DFT results

Ta4Te5Se3 [Cm] by r2SCAN meta-GGA (remark: doubtful: it includes the strain energy of another functional's geometry) → heat of formation -0.57 eV/atom
molybdenum telluride MoTe2 [Pnnm, orthorhombic] by r2SCAN meta-GGA (remark: doubtful) → EPC constant λ 0.152, electronic mean free path at room temperature 13.13 nm
MgPt2In [P4/mmm] by DFT-LDA → electronic DOS in a window of about ±0.2 eV centered on the Fermi energy 0.249 states/eV per atom
AgCu2AsO4 [Pmn2_1, orthorhombic] by r2SCAN meta-GGA → incompressibility 91 GPa
barium aluminum tantalum oxide Ba2AlTaO6 [Fm-3m, cubic] by mTASK (remark: doubtful) → mh* (harmonic average over directions) 1.221 m0
Zr2Fe2Sn [Cmmm] by MACE-MPA-0 (machine-learned potential) (remark: without LO-TO splitting) → maximum zone-center phonon frequency (no LO-TO splitting) 192 cm-1
CoAsO4 [C2/m], +2.4% biaxial strain in the (100) plane, other dimensions held by HSE06+D3(BJ) → computed VBM–CBM gap 4.06 eV
W-Mo-Cr compound WMo2Cr [F-43m, cubic] by MACE-MPA-0 (machine-learned potential) → longitudinal wave velocity of the polycrystalline aggregate 6.356 km/s, aggregate shear-wave velocity VS 3.141 km/s, Debye temperature from elastic constants 427.5 K
La-Zn-Sn compound La2ZnSn [Pmm2, orthorhombic] by DFT (PBEsol) (remark: doubtful: two programs disagree under PBEsol) → electronic DOS in a window of about ±0.2 eV centered on the Fermi energy 0.642 states/eV per atom
Li4CuNCl2 [Immm, orthorhombic] by HSE06 hybrid DFT → heat of formation -1.12 eV/atom
Ru-Pt compound RuPt [P4/nmm, tetragonal] by DFT (PBEsol) → in-plane ρλ product 4.550 10⁻¹⁶ Ω m², c-axis resistivity–mean free path product 9.690 10⁻¹⁶ Ω m²
zirconium ruthenium silicide ZrRu2Si [Fm-3m, cubic], uniaxial [001] strain of -1% by DFT (PBEsol) → E_strained − E_unstrained 1.632 meV atom⁻¹, uniaxial stress σ (positive in tension) -3.601 GPa
calcium oxide CaO2 [Cmcm, orthorhombic], biaxially strained by +3% in the (001) plane by DFT (PBEsol) (remark: without LO-TO splitting) → maximum zone-center phonon frequency (no LO-TO splitting) 878 cm-1
Cs3KRb2Au3I3 [Cm] by r2SCAN meta-GGA → mass density 4.476 g/cm^3, avg. NN distance rNN 3.546 Å, cell length a 8.939 Å, unit-cell parameter b 15.48 Å, length of lattice vector c 8.981 Å, conventional unit-cell parameter β 109.4 degrees
Pd-Cu-Zn compound Pd2CuZn6 [P-62m, hexagonal] by MACE-MPA-0 (machine-learned potential) → heat of formation -0.26 eV/atom
tantalum platinum boride Ta3PtB4 [Pmmm, orthorhombic] by PET-OMat-S (machine-learned potential) → volume 11.1 Å³/atom
PbGeSiN4 [Imma, orthorhombic], same cell size and shape as SnGeSiN4 by r2SCAN meta-GGA → avg. NN distance rNN 1.862 Å, ⟨dNN⟩ (Pb site, 6-fold coordination) 2.171 Å
ScInCO [P6_3mc, hexagonal] by MS0 → heat of formation -1.17 eV/atom
RhAl3S6 [R-3] by r2SCAN+D3(BJ) → total (electronic + ionic) dielectric constant 15.5
vanadium ruthenium cobalt silicide VRuCoSi3 [R3m, rhombohedral], at p = 12 GPa by rev-vdW-DF2 → volume 13.4 Å³/atom
LaScMo10 [I4/mmm] by HSE03 → volume 16.8 Å³/atom
barium palladium silicide BaPd2Si [R-3m, rhombohedral] by SevenNet-l3i5 (machine-learned potential) → incompressibility 77 GPa
Zr2SbS [R3m, rhombohedral] by BLYP → electronic DOS in a window of about ±0.2 eV centered on the Fermi energy 0.593 states/eV per atom, average band velocity magnitude at EF 4.771 10⁵ m/s
Ge3As4 [P-43m, cubic] by TPSS → volume 23.7 Å³/atom